Computed values

PdPt₃Sb₂ (C2/m) by r2SCAN meta-GGA => E_f -0.28 eV/atom
C₁₃H₂₃N₃O₃ (P1) by r2SCAN+rVV10 => stiffness coefficient c11 21.3 GPa, stiffness coefficient c12 10.9 GPa, stiffness coefficient c13 8.0 GPa, stiffness coefficient c22 17.9 GPa, stiffness coefficient c23 10.0 GPa, stiffness coefficient c33 19.5 GPa
La2IrSn8 (P4/mmm) by r2SCAN meta-GGA => bare plasma frequency ω_pl 3.29 eV, √⟨v_F²⟩ 5.52 ×10⁵ m/s, ρλ 27.3 ×10⁻¹⁶ Ω m², lowest free-carrier plasma energy 2.55 eV, ω_p,max 3.60 eV, product of resistivity and electron mean free path along the most favourable axis 23.9 ×10⁻¹⁶ Ω m²
ErMnNi₄ (F-43m) by r2SCAN meta-GGA => shortest Ni–Ni bond length 2.40 angstrom, closest Mn–Ni contact distance 2.83 angstrom, closest Er–Ni contact distance 2.84 angstrom
Rb₂SnCl₄F₂ (C2/m) by r2SCAN with spin–orbit coupling => magnitude of the valence-band spin splitting 0.00 meV, valence-band spin-splitting coefficient α 0.00 eV Å, spin splitting Δ_CB 0.00 meV, coefficient α of the linear-in-k spin splitting in the conduction band 0.00 eV Å
Sc₂Co₃Cu (R-3m) by r2SCAN meta-GGA => lightness (L*) 80, a* 1, b* value 3, chroma in the CIE L*a*b* colour space 3
SnSb₂Te₄ (Cmcm) by r2SCAN+rVV10 => real part of the relative permittivity at 633 nm -3.4, imaginary part of the dielectric constant at a wavelength of 633 nm 41
La₃Zn₂Al₃ (Cmcm) by r2SCAN meta-GGA => elastic shear modulus 36.6 GPa, Young's modulus 89.4 GPa, lateral contraction ratio ν 0.22, density ρ 5.30 g/cm3, bulk modulus under hydrostatic loading 53.5 GPa, A_U 0.43
Zr₃Ir₂PdZnAl₂ (Amm2) by r2SCAN meta-GGA => closest Pd–Al contact distance 2.53 angstrom, closest Pd–Zn contact distance 2.61 angstrom, closest Ir–Al contact distance 2.69 angstrom, closest Zr–Ir contact distance 2.77 angstrom
Hf₂NiGe (P2₁/m) by r2SCAN meta-GGA => average QTAIM charge of Hf 1.52 e, average QTAIM charge of Ni -1.55 e, average QTAIM charge of Ge -1.50 e
LaCF (C2/m) by r2SCAN meta-GGA => lightness (L*) 63, a* 2, b* value 19, chroma in the CIE L*a*b* colour space 20
Cs₂YCuBr₆ (Fm-3m) by r2SCAN+rVV10 => electric field gradient V_zz at Cs 0.00 ×10²¹ V/m², electric field gradient V_zz at Y 0.00 ×10²¹ V/m², electric field gradient V_zz at Cu 0.00 ×10²¹ V/m², electric field gradient V_zz at Br 14.8 ×10²¹ V/m², EFG asymmetry parameter η at the Br site 0.00, magnitude of e²qQ/h at the Br site 111 MHz